* the reaction Al(N(CH3)2)2(acac)* → Al(N(CH3)2)(acac)* + N(CH3)2* on Al-terminated θ-CuAl2(001), acac: acetylacetonate: harmonic transition-state theory on RPBE//rev-vdW-DF2 log₁₀ of the forward rate constant kf (s⁻¹) at 200 °C 7.0, log₁₀ of the forward rate constant kf (s⁻¹) at 300 °C 8.1, log₁₀ of the forward rate constant kf (s⁻¹) at 400 °C 9.0, log10 of the reverse rate constant in s⁻¹ at 300 °C, per site at unit coverages 6.9, log10 of the reaction probability per gas-surface collision at 300 °C -7.8
* α-quartz SiO2(0001) with 9.7 geminal silanols per nm², surface O atom (bonded to 2 Si; 2.3 Å below the surface's top heavy atom; one of 7 alike): HSE06 ΔSCF on r2SCAN+rVV10 geometries (remark: its lab check passed, but had no case like this) O 1s core-electron binding energy (CEBE) relative to vacuum after calibration to a single measured line 538.10 eV, XPS chemical shift of O 1s from the substrate component 0.12 eV
* surface reaction HCOOH(ad) → HCOO(ad) + H(ad) on ethylbenzene-modified Ru(0001) (1.3 molecules nm⁻²), 1.59 nm² cell, PhEt: ethylbenzene: r2SCAN+rVV10//rev-vdW-DF2 (remark: not checked against measurements) ΔE of reaction with adsorbates at infinite separation -1.40 eV
* Fe2P-type dipalladium silicide, r2SCAN structure: r2SCAN + SOC + Boltzmann transport with a constant mean free path (remark: not checked against measurements) orbital contribution to the transverse MR ratio (3-axis avg., B·λ = 100 T·nm) 1.7 %, orbital contribution to the transverse MR ratio (3-axis avg., B·λ = 1000 T·nm) 49 %, relative resistivity change from orbital motion in a longitudinal magnetic field, averaged over three axes at Bℓ = 100 T nm 0.49 %, relative resistivity change from orbital motion in a longitudinal magnetic field, averaged over three axes at Bℓ = 1000 T nm 11 %